Computed values

[DFT-PBEsol] monoclinic Mg2Zn4Se4TeS (space group #8): VRH Poisson's ratio = 0.329, longitudinal wave velocity of the polycrystalline aggregate = 4.380 km/s, polycrystalline transverse sound velocity = 2.210 km/s, elastic-constant Debye temperature TD = 255.9 K
[DFT-r2SCAN] monoclinic CdHgSeTe (space group #3), point defect In_Cd (next to 1 Se and 3 Te), on 1 of 6 sublattice sites: lattice constant a = 7.699 angstrom, b-axis lattice constant = 4.320 angstrom, c-axis lattice parameter = 10.23 angstrom, ⟨d⟩ from the doped site to its 4 NNs = 2.994 angstrom, change in cell volume per atom = -0.815 %